CH2OH(ads) on Mo(110) with an initial acetylacetonate coverage of 2.3 per nm², 1.75 nm² cell, acac: acetylacetonate / RPBE//rev-vdW-DF2 (remark: the same calculation in rev-vdW-DF2 missed its lab check on clean surfaces; the layer has a lower arrangement that the search missed; the clean surface's cell may differ in width) / coverage-induced change in adsorption energy from the clean surface (positive if weaker) 0.66 eV